Relaxed structures from a DFT study of N on As's site at the Ga core of the 90° Shockley partial in GaAs (F-43m)

They can include metastable forms and reference structures, such as a clean host or a free molecule. Learned potentials proposed many of the starting structures, and made any amorphous part.

The defect in the dipole's cell (As287Ga288N, charge +2), relaxed in r2SCAN:
576
Lattice="19.6274 -19.6999 0.0151 21.968 19.6999 -0.0305 0 0 16.0337" pbc="T T T"
As 20.425 -16.829 0.017
Ga 22.709 -15.993 0.021
As 15.679 -13.531 0.018
As 22.616 -13.538 0.014
Ga 18.001 -12.713 0.015
Ga 24.896 -12.682 0.013
As 17.97 -10.253 0.009
As 10.979 -10.244 0.033
As 24.877 -10.239 0.006
Ga 13.305 -9.395 0.024
Ga 20.289 -9.438 0.006
As 20.327 -6.978 0.001
As 27.202 -6.986 0.001
As 13.34 -6.905 0.023
Ga 22.644 -6.154 -0.001
Ga 29.507 -6.202 0.016
Ga 8.597 -6.12 0.027
Ga 15.702 -6.15 0.003
As 8.504 -3.663 0.037
As 29.566 -3.744 0.01
Ga 3.814 -2.871 0.027
As 18.483 -0.423 0.014
Ga 1.102 0.414 0.025
As 35.446 2.825 0.007
As 21.129 2.868 -0.006
As 14.367 3.021 -0.008
Ga 23.466 3.709 -0.009
Ga 37.758 3.71 -0.007
Ga 16.654 3.766 -0.008
As 30.6 6.109 0.034
As 16.713 6.193 0.001
As 23.577 6.163 -0.003
Ga 19.009 6.997 -0.006
Ga 25.91 6.977 0.003
Ga 32.938 6.962 0.007
As 12.133 9.412 -0.012
As 19.026 9.44 0.001
As 25.947 9.438 0.001
Ga 14.431 10.206 0.026
Ga 21.324 10.267 -0.006
Ga 28.274 10.261 0.015
As 21.285 12.72 -0.008
As 28.249 12.726 0.003
Ga 16.693 13.464 -0.009
Ga 23.588 13.542 -0.007
As 23.478 15.997 -0.016
Ga 18.857 16.799 -0.017
As 3.443 -0.42 0.082
Ga 7.826 0.417 0.062
Ga 30.585 3.622 0.085
As 14.408 12.643 0.068
Ga 31.877 -3.017 0.215
Ga 13.992 0.625 0.179
As 32.434 -0.626 0.725
Ga 11.673 0.789 0.91
As 34.728 -0.618 1.743
As 12.246 -3.45 1.915
Ga 14.69 -2.821 1.946
As 28.785 -0.475 1.944
Ga 24.329 0.429 1.922
As 10.959 2.911 1.923
As 16.982 -16.818 2.018
Ga 19.285 -15.987 2.024
As 19.168 -13.535 2.018
As 26.042 -13.518 2.001
Ga 14.469 -12.743 2.022
Ga 21.471 -12.714 2.016
As 14.465 -10.257 2.02
As 21.438 -10.259 2.01
As 28.305 -10.259 1.992
Ga 30.612 -9.505 1.999
Ga 9.82 -9.373 2.041
Ga 16.803 -9.441 2.016
Ga 23.738 -9.432 2.009
As 30.607 -7.08 2.007
As 16.847 -6.973 2.014
As 23.769 -6.98 2.004
As 9.832 -6.87 2.034
Ga 19.183 -6.161 2.007
Ga 26.073 -6.172 2.001
Ga 12.161 -5.983 2.003
As 5.035 -3.672 2.036
As 19.312 -3.7 2.006
As 26.166 -3.716 1.995
Ga 35.11 -3.038 2.009
Ga 21.648 -2.863 1.995
Ga 28.471 -2.933 2.01
As 21.975 -0.414 1.966
Ga 17.411 0.415 2.044
Ga 39.285 0.43 1.982
As 4.233 2.872 2.007
As 17.698 2.861 1.999
As 24.632 2.876 1.983
Ga 34.155 3.574 2.011
Ga 6.488 3.741 1.981
Ga 20.011 3.698 2.001
Ga 27.008 3.676 1.996
Ga 13.205 3.813 1.983
As 27.088 6.145 2.001
As 34.099 6.076 2
As 13.267 6.228 1.997
As 20.122 6.15 2
Ga 8.691 7.013 1.951
Ga 15.571 6.982 2.007
Ga 22.434 6.988 2.002
Ga 29.438 6.952 2.044
As 15.582 9.415 2.024
As 22.473 9.445 2.001
As 29.467 9.444 2.02
Ga 17.873 10.24 2.007
Ga 24.789 10.273 2.004
As 17.836 12.686 2.007
As 24.766 12.732 2
Ga 20.122 13.523 1.999
Ga 27.084 13.569 2.013
As 20.012 15.977 1.988
Ga 22.294 16.816 1.988
As 21.979 19.274 2.003
Ga 32.893 -6.303 2.114
Ga 7.36 -2.81 2.104
As 15.083 -0.404 2.083
Ga 4.619 0.425 2.076
As 31.705 2.773 2.139
As 32.857 -3.873 2.24
As 6.992 -0.361 2.189
Ga 31.031 0.398 2.451
As 38.082 -0.431 3.92
Ga 27.642 0.407 3.9
Ga 35.696 0.415 3.882
As 14.224 2.771 3.943
As 9.85 6.238 3.941
As 20.443 -16.826 4.026
Ga 22.729 -15.993 4.027
As 15.674 -13.541 4.021
As 22.617 -13.544 4.02
Ga 17.997 -12.72 4.019
Ga 24.904 -12.72 4.013
As 10.981 -10.254 4.033
As 17.971 -10.261 4.016
As 24.865 -10.276 4.01
Ga 27.158 -9.478 3.999
Ga 13.301 -9.381 4.012
Ga 20.289 -9.443 4.013
As 20.328 -6.985 4.009
As 27.159 -7.046 4.005
As 13.329 -6.883 3.998
Ga 29.468 -6.336 4.011
Ga 22.641 -6.156 4.006
Ga 15.691 -6.121 4.012
Ga 8.704 -5.923 4.035
As 29.461 -3.921 3.999
As 36.242 -3.769 4.033
As 15.783 -3.657 4.008
As 22.761 -3.7 3.999
As 8.808 -3.394 4.037
Ga 3.803 -2.881 4.032
Ga 18.164 -2.874 4.007
Ga 25.076 -2.874 3.996
Ga 11.443 -2.341 3.973
N 11.886 -0.452 3.992
As 18.541 -0.429 4.02
As 25.339 -0.421 3.969
Ga 13.668 0.273 3.987
Ga 1.152 0.421 4.019
Ga 20.886 0.424 3.996
As 28.145 2.83 4.023
As 21.148 2.873 3.998
As 35.416 2.858 3.999
As 7.595 2.952 3.998
Ga 16.528 3.643 3.984
Ga 23.486 3.71 3.992
Ga 37.754 3.7 3.984
Ga 9.841 3.818 3.968
As 16.66 6.106 4.004
As 23.597 6.171 3.999
Ga 18.966 6.948 3.999
Ga 32.939 6.949 4.013
Ga 12.137 7.028 3.991
Ga 25.931 6.999 4.002
As 12.129 9.448 4.005
As 19.007 9.402 4.005
As 25.98 9.471 4.003
Ga 14.441 10.196 4.034
Ga 21.307 10.247 4.005
Ga 28.314 10.325 4.015
As 21.277 12.704 4.002
As 28.336 12.818 4.006
Ga 16.693 13.481 4.019
Ga 23.58 13.533 4.001
As 23.47 15.988 3.994
Ga 18.857 16.817 3.984
As 3.485 -0.422 4.058
Ga 30.569 3.615 4.134
As 30.595 6.103 4.075
As 14.426 12.622 4.078
Ga 31.67 -3.045 4.243
Ga 8.149 0.556 4.2
As 31.151 -0.639 4.77
Ga 10.544 0.508 4.908
As 28.846 -0.624 5.759
As 34.777 -0.482 5.928
Ga 39.255 0.42 5.934
As 10.957 2.833 5.872
Ga 13.184 3.745 5.887
As 16.962 -16.824 6.021
Ga 19.274 -15.997 6.026
As 19.16 -13.542 6.026
As 26.05 -13.513 6.023
Ga 14.506 -12.699 6.024
Ga 21.465 -12.723 6.024
As 21.431 -10.268 6.02
As 28.31 -10.261 6.003
As 14.482 -10.228 6.012
Ga 30.611 -9.486 6.029
Ga 9.819 -9.379 6.034
Ga 16.815 -9.428 6.017
Ga 23.731 -9.445 6.011
As 30.606 -7.057 6.038
As 16.855 -6.967 6.009
As 23.756 -6.996 6.012
As 9.835 -6.879 6.028
Ga 19.189 -6.16 6.013
Ga 26.06 -6.204 6.01
Ga 12.17 -6.02 6.003
As 26.127 -3.758 6.008
As 5.038 -3.681 6.023
As 19.318 -3.702 6.004
As 12.242 -3.515 6.025
Ga 28.427 -3.029 5.984
Ga 21.654 -2.866 6.004
Ga 35.082 -2.946 6.019
Ga 7.362 -2.817 5.988
As 14.99 -0.415 5.971
As 21.97 -0.417 6.008
Ga 17.387 0.421 5.992
Ga 24.296 0.44 5.994
As 4.245 2.878 6.017
As 17.674 2.863 5.993
As 24.614 2.884 6.005
Ga 6.503 3.747 6.012
Ga 20.006 3.695 5.996
Ga 26.974 3.703 6
Ga 34.234 3.691 6.04
As 20.117 6.148 6.003
As 13.254 6.175 5.981
As 27.077 6.165 6.013
As 34.153 6.155 6.015
Ga 8.705 7.004 5.963
Ga 15.554 6.962 6.001
Ga 22.435 6.982 6.001
As 15.575 9.399 6.034
As 22.473 9.439 6.006
As 29.461 9.461 6.025
Ga 17.871 10.22 6.008
Ga 24.792 10.267 6.006
As 17.844 12.664 6.01
As 24.768 12.727 6.002
Ga 20.122 13.528 6.003
Ga 27.086 13.562 6
As 20.014 15.986 5.992
Ga 22.298 16.824 5.995
As 21.985 19.283 5.974
Ga 32.901 -6.293 6.092
Ga 14.656 -2.865 6.067
As 6.916 -0.383 6.099
Ga 4.581 0.43 6.069
Ga 29.422 6.98 6.051
As 32.869 -3.859 6.172
As 31.907 2.825 6.152
Ga 32.55 0.442 6.459
As 10.546 -0.305 7.678
As 25.5 -0.422 7.933
Ga 27.896 0.419 7.894
Ga 35.931 0.39 7.883
Ga 9.859 3.748 7.876
As 20.44 -16.826 8.029
Ga 22.728 -15.994 8.031
As 15.677 -13.53 8.032
As 22.624 -13.539 8.026
Ga 17.999 -12.712 8.031
Ga 24.903 -12.683 8.013
As 17.969 -10.252 8.027
As 10.978 -10.247 8.041
As 24.88 -10.24 8.015
Ga 13.309 -9.41 8.018
Ga 20.288 -9.438 8.024
Ga 27.181 -9.437 8.005
As 20.327 -6.979 8.021
As 27.203 -6.991 8.015
As 13.346 -6.929 7.992
Ga 15.703 -6.164 8.021
Ga 22.644 -6.155 8.017
Ga 29.507 -6.202 8.034
Ga 8.62 -6.094 8.038
As 36.232 -3.797 8.005
As 15.848 -3.705 8.025
As 22.765 -3.694 8.012
As 29.564 -3.745 8.027
As 8.552 -3.627 8.032
Ga 3.834 -2.864 8.033
Ga 18.201 -2.88 8.016
Ga 25.085 -2.865 8.007
Ga 10.875 -2.743 7.987
As 18.499 -0.43 7.995
As 38.229 -0.438 7.968
Ga 1.138 0.418 8.03
Ga 20.837 0.423 7.993
Ga 14.356 0.638 8.013
As 35.445 2.826 8.022
As 7.625 2.884 8.008
As 21.129 2.87 8.002
As 28.182 2.858 7.981
As 14.268 3.022 7.974
Ga 16.618 3.738 8.001
Ga 23.468 3.712 8.005
Ga 37.756 3.712 8.008
As 30.6 6.108 8.048
As 9.848 6.184 7.95
As 16.688 6.172 8.012
As 23.58 6.166 8.011
Ga 12.134 6.978 7.986
Ga 18.995 6.981 8.009
Ga 25.914 6.983 8.018
Ga 32.937 6.961 8.019
As 12.135 9.404 8.004
As 19.019 9.429 8.016
As 25.954 9.446 8.016
Ga 14.431 10.202 8.039
Ga 21.32 10.262 8.01
Ga 28.281 10.274 8.03
As 21.287 12.718 8.007
As 28.268 12.744 8.015
Ga 16.691 13.461 8.007
Ga 23.593 13.546 8.006
As 23.492 16.003 7.997
Ga 18.854 16.797 7.998
As 3.501 -0.41 8.08
Ga 8.087 0.441 8.073
Ga 30.585 3.622 8.102
As 14.407 12.639 8.084
Ga 31.875 -3.018 8.232
As 32.43 -0.627 8.742
As 34.725 -0.618 9.76
Ga 11.055 0.622 9.809
As 12.229 -3.615 9.92
Ga 24.322 0.427 9.941
As 16.984 -16.814 10.031
Ga 19.288 -15.985 10.033
As 19.17 -13.534 10.032
As 26.042 -13.5 10.007
Ga 14.468 -12.743 10.037
Ga 21.474 -12.714 10.028
As 14.462 -10.258 10.03
As 21.439 -10.26 10.025
As 28.309 -10.265 9.999
Ga 30.615 -9.509 10.015
Ga 16.8 -9.445 10.035
Ga 23.74 -9.435 10.022
As 30.608 -7.084 10.022
As 16.844 -6.976 10.037
As 23.77 -6.983 10.02
As 9.823 -6.908 10.043
Ga 19.18 -6.162 10.026
Ga 26.075 -6.177 10.017
Ga 12.172 -6.095 9.985
As 5.045 -3.662 10.049
As 19.313 -3.7 10.029
As 26.167 -3.72 10.012
Ga 35.109 -3.038 10.025
Ga 14.643 -2.883 9.989
Ga 21.65 -2.864 10.014
Ga 28.471 -2.934 10.027
As 28.784 -0.476 9.964
As 15.069 -0.428 10.041
As 21.961 -0.414 9.986
Ga 17.437 0.422 10.006
Ga 39.284 0.433 9.985
As 4.244 2.872 10.02
As 17.688 2.869 10.007
As 24.629 2.873 9.998
As 10.892 3.017 9.969
Ga 34.154 3.574 10.027
Ga 20.012 3.701 10.006
Ga 27.005 3.671 10.011
Ga 6.487 3.768 9.991
Ga 13.195 3.781 10.031
As 27.084 6.139 10.016
As 34.098 6.076 10.015
As 13.252 6.205 10.011
As 20.12 6.153 10.014
Ga 8.699 7.004 9.953
Ga 15.561 6.972 10.024
Ga 22.434 6.989 10.015
As 15.576 9.407 10.039
As 22.473 9.446 10.016
As 29.46 9.429 10.034
Ga 17.869 10.234 10.022
Ga 24.791 10.275 10.018
As 17.834 12.682 10.022
As 24.771 12.737 10.014
Ga 20.121 13.521 10.012
Ga 27.091 13.573 10.02
As 20.014 15.975 10.001
Ga 22.295 16.815 9.997
As 21.978 19.274 9.991
Ga 9.813 -9.4 10.052
Ga 32.893 -6.305 10.13
Ga 7.369 -2.792 10.068
Ga 4.685 0.431 10.07
Ga 29.433 6.942 10.059
As 7.099 -0.327 10.185
As 31.705 2.772 10.155
As 32.857 -3.874 10.256
Ga 31.03 0.397 10.469
As 11.755 -0.437 11.859
As 38.086 -0.43 11.929
Ga 27.637 0.405 11.918
Ga 35.699 0.416 11.896
As 20.439 -16.826 12.036
Ga 22.726 -15.993 12.04
As 15.672 -13.536 12.04
As 22.617 -13.544 12.033
Ga 17.998 -12.722 12.035
Ga 24.902 -12.715 12.028
As 17.971 -10.263 12.034
As 24.865 -10.273 12.025
Ga 27.161 -9.484 12.012
Ga 13.304 -9.403 12.036
Ga 20.289 -9.444 12.03
As 27.162 -7.05 12.019
As 20.328 -6.985 12.027
As 13.325 -6.914 12.023
Ga 29.47 -6.337 12.026
Ga 22.642 -6.158 12.023
Ga 15.68 -6.129 12.035
As 29.462 -3.922 12.016
As 36.243 -3.769 12.048
As 15.777 -3.653 12.036
As 22.763 -3.701 12.017
Ga 3.796 -2.877 12.038
Ga 11.143 -2.851 11.979
Ga 18.16 -2.864 12.023
Ga 25.077 -2.877 12.012
As 3.464 -0.42 12.018
As 18.479 -0.414 12.045
As 25.332 -0.423 11.987
Ga 1.137 0.421 12.004
Ga 20.847 0.423 12.008
As 28.142 2.827 12.04
As 14.288 2.893 12.004
As 21.139 2.87 12.007
As 35.416 2.859 12.014
As 7.547 3.009 12.031
Ga 16.596 3.701 12.02
Ga 23.479 3.704 12.004
Ga 37.754 3.703 11.999
Ga 9.799 3.868 12.02
As 16.679 6.146 12.026
As 23.59 6.163 12.013
As 9.831 6.275 11.977
Ga 32.938 6.94 12.03
Ga 12.133 7.019 12.019
Ga 18.984 6.967 12.019
Ga 25.923 6.986 12.017
As 12.132 9.442 12.021
As 19.013 9.416 12.022
As 25.967 9.455 12.019
Ga 21.313 10.253 12.021
Ga 28.298 10.293 12.031
As 21.278 12.708 12.017
As 28.302 12.778 12.023
Ga 16.693 13.481 12.034
Ga 23.58 13.533 12.015
As 23.466 15.988 12.006
Ga 18.859 16.817 11.997
As 10.979 -10.266 12.05
Ga 8.666 -6.029 12.056
As 8.676 -3.518 12.062
Ga 14.035 0.459 12.069
As 30.592 6.096 12.092
Ga 14.441 10.195 12.052
As 14.426 12.622 12.093
Ga 30.567 3.61 12.15
Ga 31.671 -3.045 12.26
Ga 8.037 0.624 12.311
As 31.152 -0.639 12.788
Ga 10.242 0.62 13.419
As 28.846 -0.625 13.775
As 34.783 -0.481 13.945
Ga 39.257 0.42 13.945
As 10.928 2.934 13.949
As 16.959 -16.825 14.036
Ga 19.272 -15.999 14.041
As 19.16 -13.544 14.042
Ga 14.505 -12.696 14.049
Ga 21.466 -12.724 14.04
As 21.431 -10.27 14.036
As 14.479 -10.223 14.046
As 28.305 -10.249 14.028
Ga 30.611 -9.486 14.045
Ga 16.814 -9.429 14.035
Ga 23.732 -9.447 14.031
As 16.852 -6.967 14.028
As 23.758 -6.998 14.029
Ga 19.186 -6.155 14.029
Ga 26.062 -6.207 14.025
Ga 12.172 -6.079 14.05
As 26.129 -3.76 14.024
As 4.998 -3.705 14.041
As 19.316 -3.696 14.017
Ga 28.428 -3.03 14.001
Ga 21.651 -2.864 14.018
Ga 35.085 -2.945 14.035
As 21.942 -0.413 14.023
Ga 24.277 0.438 14.007
As 4.213 2.876 14.04
As 17.697 2.864 14.022
As 24.605 2.881 14.02
Ga 13.214 3.742 14.011
Ga 20.018 3.693 14.015
Ga 26.968 3.697 14.016
As 20.122 6.149 14.022
As 13.254 6.178 14.01
As 27.071 6.158 14.03
As 34.152 6.155 14.034
Ga 8.69 7.02 14.003
Ga 15.557 6.968 14.034
Ga 22.436 6.979 14.019
As 22.469 9.435 14.023
As 29.453 9.446 14.044
Ga 17.873 10.224 14.028
Ga 24.785 10.256 14.024
As 17.844 12.668 14.026
As 24.753 12.715 14.02
Ga 20.123 13.53 14.02
Ga 27.068 13.54 14.023
As 20.013 15.987 14.008
Ga 22.296 16.825 14.009
As 21.986 19.285 13.978
As 26.032 -13.496 14.051
Ga 9.815 -9.404 14.055
As 30.607 -7.057 14.053
As 9.825 -6.912 14.057
Ga 32.903 -6.292 14.108
As 12.23 -3.589 14.06
Ga 7.3 -2.824 14.053
Ga 14.641 -2.818 14.066
As 6.727 -0.41 14.099
Ga 4.449 0.416 14.071
Ga 17.346 0.422 14.065
Ga 34.235 3.691 14.058
Ga 6.462 3.77 14.053
Ga 29.417 6.969 14.068
As 15.576 9.404 14.054
As 32.871 -3.858 14.189
As 14.966 -0.363 14.154
As 31.907 2.825 14.17
Ga 32.554 0.442 14.476
As 10.089 -0.436 15.664
As 25.495 -0.421 15.942
Ga 27.893 0.42 15.908
Ga 35.938 0.39 15.902
Ga 27.177 -9.431 16.03
As 36.234 -3.795 16.023
As 15.846 -3.694 16.016
As 22.764 -3.693 16.026
Ga 18.196 -2.872 16.027
Ga 25.084 -2.864 16.021
Ga 10.819 -2.798 15.964
As 38.239 -0.436 15.988
Ga 20.82 0.423 16.022
As 7.609 2.887 16.022
As 28.18 2.859 15.997
Ga 9.847 3.776 15.967
As 9.836 6.205 15.991
Ga 12.132 6.986 16.014
